Crystal, Space group, Case, Method, Remark, Result
amorphous InGaZnO4 (cooled at 270 K/ps), -, "Zn atom (bonded to 4 O; to 5 O without the defect; 3.82 Å from the defect) at an O vacancy (charge +2; the missing O was bonded to 1 In, 1 Ga and 1 Zn; nearest metals Zn at 2.1 Å, In at 2.5 Å, Ga at 3.0 Å, Ga at 3.1 Å and Ga at 3.5 Å)", HSE06 on r²SCAN geometries, such values missed their lab check; a learned potential made the glass, ⁶⁷Zn quadrupole coupling constant (C_Q) -21.3 MHz
gaseous RuS2⁺, -, "rearranged, cation of: ruthenium disulfide", ωB97M-V//ωB97X-D3(BJ), spin-contaminated, spin degeneracy of the electronic ground state 2
a shorted capacitor of wurtzite Al0.67Sc0.33N (0001) between Pt(111) electrodes, -, "8 cation planes thick, ordered alloy with zigzag chains of the rarer cation, fcc Pt strained to fit the film, abrupt single-domain model, with 1/3 N removed and 1/3 O added for each outermost cation at its top interface, at the top electrode", TASK on r²SCAN+rVV10 geometries, the same calculation in r2SCAN+rVV10 missed its lab check; includes any change in the interface's bonding, electron barrier change ΔΦn upon polarization switching (away from the electrode minus toward it) 0.61 eV
transfer of one oxygen atom from adsorbed MoON to the Mo/N-terminated β-Mo2N(001) surface to leave adsorbed MoN, -, -, optB88-vdW//rev-vdW-DF2, the same calculation in rev-vdW-DF2 missed its lab check, barrier height from the adsorbed reactant to the transition state 1.22 eV
copper (Cu), "Fm-3m, No. 225", "adsorbed atomic S on the (111) surface, S* on the fcc site in the middle of the terrace (CN = 3 to terrace Cu), one adsorbate per 7.6 Å step length, non-reconstructed (332) vicinal slab, 11.7 Å terraces, close-packed B-step with a triangular microfacet", PBEsol, converged only to about 0.04 eV, work-function shift Δφ with respect to the clean surface 0.21 eV
"loss of one H atom from adsorbed AlH(CH3)2F to the Al/Ir-terminated IrAl(110) surface, leaving Al(CH3)2F* and H*", -, -, harmonic transition-state theory on r²SCAN+rVV10//rev-vdW-DF2, the same calculation in rev-vdW-DF2 missed its lab check on barriers; a bond is so stretched that an adsorbate may be little more than its pieces, log10 of the forward rate coefficient in s⁻¹ at 200 °C 12.1; log10 of the forward rate coefficient in s⁻¹ at 300 °C 12.3; log10 of the forward rate coefficient in s⁻¹ at 400 °C 12.5
"W-doped In2O3 (Ia-3, 9.5×10²⁰ cm⁻³, 3.12% of In sites substituted)", -, "neutral impurity under periodic boundary conditions, site surrounded by 6 O, site-symmetry group 2, cell held at the undoped r2SCAN lattice, without spin-orbit coupling", r2SCAN, "not checked against measurements; another form is close in energy, and other methods may prefer it", "relative band velocity at EF (doped/undoped, with the dopant-array band-folding correction) 0.93; Bloch spectral weight of the unfolded band at the Fermi level EF 90 %; proportion of the band's wavefunction weight on W sites at E = EF 4.3 %; percentage contribution of the replaced atom to the undoped band at the Fermi level 1.7 %"
WS2/MoS2/WS2 trilayer with AbA BaB AbA stacking, -, "stacking written from the bottom layer up, anion sites capitalized, lattice mismatch fully accommodated by strain", LDA, not checked against measurements, energy of the valence band top measured from the vacuum level above -5.442 eV; E_CBM − E_vac (top side) -4.426 eV